DFT results

Compound & Case & Theory & Remark & Distance of the departing oxygen atom from the attacked magnesium atom [Å] & Distance between the attacked Mg and the F of the molecule [Å] & Distance d(F–H) between the molecule's F and the H being transferred [Å] & Distance between the leaving O and the transferred H [Å] \\
\hline
non-crystalline MgSiO$_3$ & reaction Mg-O + HF → Mg-F + H-O of one molecule with one Mg-O bond, at one 1.86 Å bond picked for a low transition state, with the attacked Mg bonded to 5 O, and the leaving O to 1 Si and 1 Mg at an angle of 148° to the bond, in the product & r²SCAN+rVV10 & a learned potential made the glass; the molecule falls apart with no barrier; the attacked bond doesn't fully break & 2.02 & 2.00 & 1.38 & 1.06 \\